Calculated properties

crystal, theory, remark, Ea from the adsorbed reactant [eV]
CH₂NH₂* → CHNH₂* + H* on Ni(111), RPBE//rev-vdW-DF2, -, 0.74
the reaction CCCC* → 2 C2* on Rh(211), RPBE//rev-vdW-DF2, -, 0.75
dissociation of Mo(HCl)(NH₂)Cl₃* into Mo(NH₂)Cl₃* and HCl* on Mo/N-terminated β-Mo₂N(001), optB88-vdW//rev-vdW-DF2, the same calculation in rev-vdW-DF2 missed its lab check, 0.20
the reaction Al(CH3CH(CH3)O)(C2H5)* → Al(CH3CH(CH3)O)* + C2H5* on Al-terminated γ-TiAl(110), optB88-vdW//rev-vdW-DF2, the same calculation in rev-vdW-DF2 missed its lab check, 0.89